polar o-ZrO$_{2}$ with 6.25% of the cations replaced by Si, ε = -1% (biaxial), (111) film, Zr$_{30}$Si$_{2}$O$_{64}$ SQS supercell, uniform P reversal, oxygen moving across the cation planes via a Pbcm structure | r²SCAN (remark: the same calculation in r2SCAN+rVV10 missed its lab check; real films switch at far lower fields) | intrinsic E$_{c}$ from the steepest slope of the path (forward) 30.3 MV/cm | intrinsic E$_{c}$ from the steepest slope of the path (backward) 18.4 MV/cm
polar orthorhombic (Pca21) ZrO2 with La on 6.25% of the cation sites, Si on 3.12% of the cation sites and compensating vacancies on 1.56% of the O sites, stress-free, one quasi-random Zr29La2SiO63 cell, uniform polarization reversal through the tetragonal structure | GGA-PBEsol (remark: the same calculation in r2SCAN+rVV10 missed its lab check; probably an upper bound; real films switch at far lower fields) | intrinsic E$_{c}$ from the steepest slope of the path (forward) 9.1 MV/cm | intrinsic E$_{c}$ from the steepest slope of the path (backward) 7.2 MV/cm
(Mg, Zr)-codoped w-GaN with Mg on 12.5% and Zr on 12.5% of cation sites, stress-free, single Ga$_{36}$Mg$_{6}$Zr$_{6}$N$_{48}$ special quasirandom structure, collective polarization reversal through the hexagonal-BN-like intermediate | LDA (remark: the same calculation in r2SCAN+rVV10 missed its lab check; real films switch at far lower fields) | intrinsic E$_{c}$ from the steepest slope of the path (forward) 23.8 MV/cm | intrinsic E$_{c}$ from the steepest slope of the path (backward) 24.9 MV/cm
polar orthorhombic (Pca21) ZrO2 with Mg on 3.12% of the cation sites and compensating vacancies on 1.56% of the O sites, (001) film at +3% biaxial strain, one quasi-random Zr31MgO63 cell, uniform polarization reversal with oxygen crossing the cation planes, through Pbcm | LDA (remark: the same calculation in r2SCAN+rVV10 missed its lab check; real films switch at far lower fields) | intrinsic E$_{c}$ from the steepest slope of the path (forward) 12.9 MV/cm | intrinsic E$_{c}$ from the steepest slope of the path (backward) 12.8 MV/cm
polar Pca2₁ HfO$_{2}$ containing Ca on 3.12% of cation sites together with compensating O-site vacancies on 1.56% of O sites, (001) layer under equibiaxial strain of -2%, one Hf$_{31}$CaO$_{63}$ special quasi-random cell, domain-wall-free polarization reversal through the tetragonal phase | r2SCAN+rVV10 (remark: this method missed its lab check; real films switch at far lower fields) | intrinsic E$_{c}$ from the steepest slope of the path (forward) 15.3 MV/cm | intrinsic E$_{c}$ from the steepest slope of the path (backward) 12.6 MV/cm
polar Pca2₁ Hf$_{0.5}$Zr$_{0.5}$O$_{2}$ containing Dy on 6.25% of cation sites together with compensating O-site vacancies on 1.56% of O sites, zero stress, single Hf$_{15}$Zr$_{15}$Dy$_{2}$O$_{63}$ SQS cell, homogeneous polarization switching with polar and spacer layers interchanged | GGA-PBEsol (remark: the same calculation in r2SCAN+rVV10 missed its lab check; real films switch at far lower fields) | intrinsic E$_{c}$ from the steepest slope of the path (forward) 10.1 MV/cm | intrinsic E$_{c}$ from the steepest slope of the path (backward) 8.2 MV/cm
polar o-HfO$_{2}$ co-doped on the cation sublattice with Y (3.12%) and Ta (3.12%), zero stress, single Hf$_{30}$YTaO$_{64}$ SQS cell, homogeneous polarization switching with polar and spacer layers interchanged | r²SCAN (remark: the same calculation in r2SCAN+rVV10 missed its lab check; another path to the same state is lower; real films switch at far lower fields) | intrinsic E$_{c}$ from the steepest slope of the path (forward) 17.7 MV/cm | intrinsic E$_{c}$ from the steepest slope of the path (backward) 16.5 MV/cm
polar Pca2₁ HfO$_{2}$ containing Sr on 3.12% of cation sites together with compensating O-site vacancies on 1.56% of O sites, (001) layer under equibiaxial strain of -2%, one Hf$_{31}$SrO$_{63}$ special quasi-random cell, domain-wall-free polarization reversal through the tetragonal phase | r2SCAN+rVV10 (remark: this method missed its lab check; the tetragonal structure is distorted; real films switch at far lower fields) | intrinsic E$_{c}$ from the steepest slope of the path (forward) 20.3 MV/cm | intrinsic E$_{c}$ from the steepest slope of the path (backward) 10.8 MV/cm